[PBE+D3(BJ)+SOC] CsI [Fm-3m]: m_e* = 0.33 m_e [experimental value: CsI (CsCl type, Pm-3m): electron mass = 0.96 m_e (polaron mass)]
[rigid-ion Morse (force field)] SrAl2TiO6 [I-42m] (remark: doubtful: it relaxed to a cell whose proportions differ from the given one's by over 8%): volume per atom = 10.5 Å3/atom